We ran r2SCAN+U on Y7NbMo8F48 (space group P-1) and found that its average volume per atom is 16.9 Å³ per atom.
When the (010) surface plane of triclinic PbCuF6 (space group No. 2) is calculated with r2SCAN+U+rVV10, the γ_surf is 0.35 J m⁻².
When orthorhombic ScPt2In2 (space group No. 59) is calculated with DFT (r2SCAN), the mass density is 10.95 g/cm³, the energy relative to the most stable decomposition products is 10 meV/atom, the cohesive energy (E_coh) is 4.93 eV atom⁻¹ and the density of states at the Fermi level is 0.46 per eV per atom.
We ran r2SCAN+U on triclinic BiTiNbO6 (space group No. 1) and found that its enthalpy of formation is -2.69 eV atom⁻¹.